{"formula": "ordered InP0.5Sb0.5(1 0 0) surface", "sg": "Ima2", "case": "10.9 Å thick", "xc": "HSE06", "IP [eV]": 5.11}
{"formula": "Hg3S2Se(11-20) surface", "sg": "P3m1", "case": "4.2 Å thick", "xc": "PBEsol", "IP [eV]": 5.44}